DFT results

With DFT-PBEsol, we obtain for VP2 (C2/m) (r2SCAN structure, axes b < c < a) a ρλ product (constant mean free path, from the direction-averaged conductivity) of 85.0 ×10⁻¹⁶ Ω m².